Formula, Space group, System, Functional, Lattice parameter a [Å], Cell length b [Å], c [Å], Average distance from the dopant site to its 15 nearest neighbors [Å], Relative change in volume per atom [%]
BiAuRb2, "Cmcm, No. 63", "substitutional Ba impurity at the Rb site, 1 out of 16", r2SCAN meta-GGA, 11.20, 7.996, 7.164, 4.114, 0.309